First-principles data

LAK on r2SCAN geometries gives an O atom (bonded to 1 In, 1 Ga and 1 Zn; 2.86 Å from the defect) at an O vacancy holding one H (charge -1; as H on metal; the missing O was bonded to 1 In and 3 Zn; nearest metals Zn at 1.7 Å, Zn at 1.9 Å, Zn at 2.0 Å, In at 2.4 Å and Zn at 3.6 Å) in In-Ga-Zn oxide (amorphous, 1:1:4 metal atomic ratio) (remark: such values missed their lab check; a learned potential made the glass; it may ionize in a larger cell; metals trap two of the electrons, and in HSE06 such forms are almost never as stable as charge +1; includes a lasting rearrangement of the glass) an oxygen-17 quadrupolar coupling C_Q of 4.29 MHz. r²SCAN gives a Ga atom (bonded to 4 O; 3.35 Å from the defect) at two interstitial H from a split H2 (charge 0; as one H on metal and a hydroxyl; the metals nearest to either H are Zn at 1.6 Å, Ga at 2.4 Å, Zn at 2.5 Å, Ga at 2.6 Å and Zn at 2.7 Å) in InGaZnO4 in a low-density amorphous state at 5.53 g/cm³ (remark: not checked against measurements; a learned potential made the glass; with the core hole its sign may differ) an initial-state ΔBE(Ga 1s) vs. the Ga mean in the defect-free film of 0.05 eV and a Ga 1s binding energy shift in the initial-state approximation, relative to the same atom without the defect of 0.08 eV.